Calculated properties

[r²SCAN] TiRh4Al3 intermetallic (space group P4/mmm): elastic stiffness constant C11 = 338 GPa, elastic stiffness constant C12 = 114 GPa, elastic stiffness constant C13 = 183 GPa, elastic stiffness constant C33 = 283 GPa, elastic stiffness constant C44 = 111 GPa, elastic stiffness constant C66 = 33.1 GPa